ScBr3 (R-3, No. 148) | HSE06+D3 | volume 31.9 Å³ per atom